First-principles data

the reaction HCHO* → HCO* + H* on Si-terminated tetragonal MoSi2(112) | harmonic transition-state theory on rev-vdW-DF2 (remark: this method missed its lab check on barriers) | log10(kf/s⁻¹) at 200 °C: 2.4 | log10(kf/s⁻¹) at 300 °C: 4.3 | log10(kf/s⁻¹) at 400 °C: 5.6 | log10 of the backward rate constant in site⁻¹ s⁻¹ at 300 °C and unit coverages: 5.4 | log10 γ at 300 °C, γ = reaction probability per gas-surface collision: 0.0
the reaction H2* → 2 H* on Mo(111) | harmonic transition-state theory on optB88-vdW//rev-vdW-DF2 (remark: the same calculation in rev-vdW-DF2 missed its lab check on barriers) | log10(kf/s⁻¹) at 200 °C: 12.4 | log10(kf/s⁻¹) at 300 °C: 12.5 | log10(kf/s⁻¹) at 400 °C: 12.5 | log10 of the backward rate constant in site⁻¹ s⁻¹ at 300 °C and unit coverages: 4.5 | log10 γ at 300 °C, γ = reaction probability per gas-surface collision: -0.7
C2H2* + O* -> CHC* + OH* on Cu (111) | harmonic transition-state theory on rev-vdW-DF2 (remark: this method missed its lab check on barriers) | log₁₀(k1/s⁻¹), forward step, per site with θ = 1 for each adsorbed reactant, T = 200 °C: 2.8 | log₁₀(k1/s⁻¹), forward step, per site with θ = 1 for each adsorbed reactant, T = 300 °C: 4.7 | log₁₀(k1/s⁻¹), forward step, per site with θ = 1 for each adsorbed reactant, T = 400 °C: 6.1 | log10 of the backward rate constant in site⁻¹ s⁻¹ at 300 °C and unit coverages: 4.4
Al(CH3)* + H* -> Al* + CH4* on IrAl(110) (Al/Ir termination) | harmonic transition-state theory on optB88-vdW//rev-vdW-DF2 (remark: the same calculation in rev-vdW-DF2 missed its lab check on barriers) | log₁₀(k1/s⁻¹), forward step, per site with θ = 1 for each adsorbed reactant, T = 200 °C: -9.5 | log₁₀(k1/s⁻¹), forward step, per site with θ = 1 for each adsorbed reactant, T = 300 °C: -5.7 | log₁₀(k1/s⁻¹), forward step, per site with θ = 1 for each adsorbed reactant, T = 400 °C: -3.1 | log10 of the backward rate constant in site⁻¹ s⁻¹ at 300 °C and unit coverages: 1.7
the reaction Rh(chd)* + O* → Rh(cyclo[CH2CHCHCHCHCH])* + OH* on Rh(111), chd: 1,3-cyclohexadiene | harmonic transition-state theory on RPBE//rev-vdW-DF2 | log₁₀(k1/s⁻¹), forward step, per site with θ = 1 for each adsorbed reactant, T = 200 °C: 1.5 | log₁₀(k1/s⁻¹), forward step, per site with θ = 1 for each adsorbed reactant, T = 300 °C: 3.5 | log₁₀(k1/s⁻¹), forward step, per site with θ = 1 for each adsorbed reactant, T = 400 °C: 4.9 | log10 of the backward rate constant in site⁻¹ s⁻¹ at 300 °C and unit coverages: 8.8
decomposition of SiH2Cl2* to SiH2Cl* + Cl* on the Co/Si termination of CoSi(100) in the presence of preadsorbed cobalt (20.5 atoms/nm²), supercell area of 1.17 nm² | harmonic transition-state theory on RPBE//rev-vdW-DF2 (remark: it may split as it lands; the saddle is mainly another motion than the bond's breaking; further bonds break past the saddle; the reactant is unbound in this method, so this means little) | log10(kf/s⁻¹) at 200 °C: 11.9 | log10(kf/s⁻¹) at 300 °C: 12.0 | log10(kf/s⁻¹) at 400 °C: 12.0
reaction AlBr* + H* → Al* + HBr* on Al-terminated γ-TiAl(110) | harmonic transition-state theory on RPBE//rev-vdW-DF2 (remark: may include the slab's own magnetism; only an estimate, as no saddle converged) | log₁₀(k1/s⁻¹), forward step, per site with θ = 1 for each adsorbed reactant, T = 200 °C: -11.5 | log₁₀(k1/s⁻¹), forward step, per site with θ = 1 for each adsorbed reactant, T = 300 °C: -7.1 | log₁₀(k1/s⁻¹), forward step, per site with θ = 1 for each adsorbed reactant, T = 400 °C: -4.0 | log10 of the backward rate constant in site⁻¹ s⁻¹ at 300 °C and unit coverages: 12.7
CH3CH2CH2CH3* → CH3CH2CH2CH2* + H* on Ru(10-11) | harmonic transition-state theory on optB88-vdW//rev-vdW-DF2 (remark: the same calculation in rev-vdW-DF2 missed its lab check on barriers) | log10(kf/s⁻¹) at 200 °C: 6.8 | log10(kf/s⁻¹) at 300 °C: 7.8 | log10(kf/s⁻¹) at 400 °C: 8.4 | log10 of the backward rate constant in site⁻¹ s⁻¹ at 300 °C and unit coverages: 5.1 | log10 γ at 300 °C, γ = reaction probability per gas-surface collision: -2.4
Ni(CH2CHCH2)2* + H* → Ni(CH2CHCH2)* + CH3CHCH2* on Si-terminated NiSi2(111) | harmonic transition-state theory on optB88-vdW//rev-vdW-DF2 (remark: the same calculation in rev-vdW-DF2 missed its lab check on barriers; the saddle is only one stage's, and another may be higher; DFT didn't follow the whole path) | log₁₀(k1/s⁻¹), forward step, per site with θ = 1 for each adsorbed reactant, T = 200 °C: 5.9 | log₁₀(k1/s⁻¹), forward step, per site with θ = 1 for each adsorbed reactant, T = 300 °C: 7.3 | log₁₀(k1/s⁻¹), forward step, per site with θ = 1 for each adsorbed reactant, T = 400 °C: 8.3 | log10 of the backward rate constant in site⁻¹ s⁻¹ at 300 °C and unit coverages: 3.0
surface reaction CH3OH_ads → CH3_ads + OH_ads on CoSi2(111), Si termination | harmonic transition-state theory on rev-vdW-DF2 (remark: this method missed its lab check on barriers) | log10(kf/s⁻¹) at 200 °C: 3.4 | log10(kf/s⁻¹) at 300 °C: 5.3 | log10(kf/s⁻¹) at 400 °C: 6.7 | log10 of the backward rate constant in site⁻¹ s⁻¹ at 300 °C and unit coverages: -6.2 | log10 γ at 300 °C, γ = reaction probability per gas-surface collision: -6.4
surface reaction CH3C(CH2)NH2* → CH2C(CH2)NH2* + H* on the Ni-terminated δ-Ni2Si(100) surface (axes b < a < c) | harmonic transition-state theory on rev-vdW-DF2 (remark: this method missed its lab check on barriers) | log10(kf/s⁻¹) at 200 °C: 4.8 | log10(kf/s⁻¹) at 300 °C: 6.3 | log10(kf/s⁻¹) at 400 °C: 7.4 | log10 of the backward rate constant in site⁻¹ s⁻¹ at 300 °C and unit coverages: 7.3 | log10 γ at 300 °C, γ = reaction probability per gas-surface collision: 0.0
detachment of C2H5 from surface-bound W(C2H5), with both C2H5 and W staying adsorbed, on W(110) | harmonic transition-state theory on rev-vdW-DF2 (remark: this method missed its lab check on barriers) | log10(kf/s⁻¹) at 200 °C: 9.0 | log10(kf/s⁻¹) at 300 °C: 9.7 | log10(kf/s⁻¹) at 400 °C: 10.1 | log10 of the backward rate constant in site⁻¹ s⁻¹ at 300 °C and unit coverages: 7.7
elementary step *TiCl3 → *TiCl2 + *Cl on the Si/Ti-terminated (131) facet of TiSi2 (C54 structure, a < b < c) | harmonic transition-state theory on RPBE//rev-vdW-DF2 | log10(kf/s⁻¹) at 200 °C: 3.0 | log10(kf/s⁻¹) at 300 °C: 4.7 | log10(kf/s⁻¹) at 400 °C: 5.8 | log10 of the backward rate constant in site⁻¹ s⁻¹ at 300 °C and unit coverages: 3.2
reaction cyclo[CH2CH2CH2CH2CH]* → cyclo[CH2CH2CH2CHCH]* + H* on N-terminated ε-TaN(10-11) | harmonic transition-state theory on r2SCAN+rVV10//rev-vdW-DF2 (remark: the same calculation in rev-vdW-DF2 missed its lab check on barriers) | log10(kf/s⁻¹) at 200 °C: 10.2 | log10(kf/s⁻¹) at 300 °C: 10.8 | log10(kf/s⁻¹) at 400 °C: 11.2 | log10 of the backward rate constant in site⁻¹ s⁻¹ at 300 °C and unit coverages: 2.7
H loss from CH3CHCHC* to give CH3CCHC* and H* on the Si-terminated (210) facet of HfSi (axis convention b < c < a) | harmonic transition-state theory on rev-vdW-DF2 (remark: this method missed its lab check on barriers) | log10(kf/s⁻¹) at 200 °C: 3.2 | log10(kf/s⁻¹) at 300 °C: 4.9 | log10(kf/s⁻¹) at 400 °C: 6.1 | log10 of the backward rate constant in site⁻¹ s⁻¹ at 300 °C and unit coverages: 4.9
Ir(cyclo[C(CH2)CHCHCHCH])(chd)* → Ir(chd)* + cyclo[C(CH2)CHCHCHCH]* on Ir(111), chd: 1,3-cyclohexadiene | harmonic transition-state theory on optB88-vdW//rev-vdW-DF2 (remark: the same calculation in rev-vdW-DF2 missed its lab check on barriers) | log10(kf/s⁻¹) at 200 °C: 10.2 | log10(kf/s⁻¹) at 300 °C: 10.7 | log10(kf/s⁻¹) at 400 °C: 11.2 | log10 of the backward rate constant in site⁻¹ s⁻¹ at 300 °C and unit coverages: 4.2